Calculated properties

monoclinic HfO2 (P2_1/c), vanadium on the Hf site, N↑ − N↓ equivalent to 1 μB at q = 0 and 2 μB at q = -1; HSE06 (remark: the host also self-traps holes; such energies were too low in their lab check); vertical emission energy for radiative hole capture at charge state -1 1.41 eV; vertical valence-band-to-defect transition energy, initial charge 0 3.66 eV